DFT results

Crystal & Symmetry & Functional & ΘD (elastic) [K] & measured \\
\hline
Sc2AlGa3N6 & P2/m, no. 10 & DFT (PBEsol) & 742.5 & - \\
Sn3CGe2 & Cm & PET-MAD-S 1.6 (machine-learned potential) & 270.7 & - \\
Mg3SSeTe & P3m1, no. 156 & PW91 & 248.8 & - \\
TiTaN2 & P-3m1, no. 164 & DFT (PBE) & 664.9 & - \\
NiGe & P63/mmc & PET-OMat-S (machine-learned potential) & 267.5 & - \\
SnGe2O6 & C2, no. 5 & TPSS & 247.5 & - \\
In4BAs2Sb3 & Cm, no. 8 & PET-OMat-S+D3(BJ) (machine-learned potential) & 227.9 & - \\
Pt & - & DFT (PBEsol) & 238.8 & Debye temperature = 234 K (0 K) \\